At the PBE level, the hafnium tantalum tungsten carbide HfTaWC<sub>3</sub> [No. 15] shows a mean distance d<sub>avg</sub> of the 6 nearest atoms from the W site of 2.234 angstrom.